{"compound": "In₄NiC₂", "space_group": "C2/m", "method": "r2SCAN", "net magnetic moment μ [μB per atom]": 0.00}